Sc3AlO6 (space group P-3m1) by SevenNet-l3i5 (machine-learned potential) => GH 37.14 GPa, VRH-averaged elastic modulus E 103.3 GPa, elastic stiffness c11 232.4 GPa, elastic stiffness c12 206.4 GPa, elastic stiffness c13 78.72 GPa, elastic stiffness c33 244.2 GPa
FeNi4 (space group Immm), -1.5% biaxial strain in the (100) plane by HSE06 => computed Eg 0.00 eV
Li₂YScSe₄ (space group P2/m) by r²SCAN => mean atomic volume 21.9 Å³ per atom
La₂NiP₂ (space group I4/mmm) by HSE06 => D(E) averaged from about 0.2 eV below to about 0.2 eV above EF 0.148 states/eV per atom
In₂AlPSb₂ (space group Cm), at 4 GPa by PET-OMat-S (machine-learned potential) => min. optical phonon freq. at Γ (imag. as negative) 44.05 cm-1
ordered Hg₀.₆Zn₀.₄S (space group R3m) by r²SCAN (remark: without LO-TO splitting) => highest Γ-point phonon frequency 333 cm-1
Ga₄P₂AsSb (space group Pmm2) by PET-MAD-S 1.6+D3(BJ) (machine-learned potential) => GH 41.66 GPa, VRH-averaged elastic modulus E 103.8 GPa, Poisson's ratio νH in the Hill approximation 0.246, HV (empirical estimate) 6.290 GPa, isotropic aggregate VP 4.992 km/s, vt (polycrystal) 2.898 km/s
Pt2CuAl3 (space group P4/mmm) by optB86b-vdW => D(E) averaged from about 0.4 eV below to about 0.4 eV above EF 0.287 states/eV per atom
TaMnIrAl (space group F-43m), -0.75% uniaxial strain along [111] by GGA-PBEsol => mean atomic volume 13.9 Å³ per atom
Mg₄Cu₄As₃P (space group I4mm) by MACE-MPA-0 (machine-learned potential) => K0 86 GPa
ordered PtI₀.₅Br₁.₅ (space group P1), -3% biaxial strain in the (001) plane by DD-RSH-CAM => computed Eg 2.87 eV
Li₃SbSe₄ (space group P-43m) by r²SCAN => ΔEf -0.85 eV per atom
CaLa₂GeO (space group P4/mmm) by WC => D(E) averaged from about 0.2 eV below to about 0.2 eV above EF 0.809 states/eV per atom
Y₂GaSi₂ (space group Immm) by LDA => mean atomic volume 19.3 Å³ per atom
BeZnSnPbSb₄ (space group I-4) by HISS => mean atomic volume 29.9 Å³ per atom
YPd₂AlGa₂ (space group P-3m1) by r²SCAN => resistivity ρ at 300 K 28.8 μΩ-cm